{"compound": "trigonal La2O2Se", "space_group": "P-3m1", "method": "r2SCAN+D4", "shear modulus G [GPa]": 51, "Young's modulus E [GPa]": 132}